r2SCAN+rVV10//rev-vdW-DF2 predicts that the CHCHCHCHCHCHCCH + O → CHCHCHCHCHCHCC + OH reaction with all species adsorbed on Cu(111) (remark: the same calculation in rev-vdW-DF2 missed its lab check; close to its periodic image, so may depend on the cell's size) has an E_TS − E_IS, with the reactants adsorbed separately as the initial state of 0.86 eV.